Simulation summary

formula & space group & system & functional & remark & average in-plane true stress at 0.8% biaxial strain [GPa] & average in-plane true stress at 2% biaxial strain [GPa] & average in-plane true stress at 4% biaxial strain [GPa] & average in-plane true stress at 6% biaxial strain [GPa] & average in-plane true stress at 8% biaxial strain [GPa] & average in-plane true stress at 10% biaxial strain [GPa] \\
\hline
NbN & Fm-3m & in biaxial tension in (110), equal strains in the plane, free along its normal & RPBE & in r2SCAN the structure is unstable, or nearly so, even before it's strained & 3.46 & 8.69 & 16.2 & 21.7 & 24.9 & 27.4 \\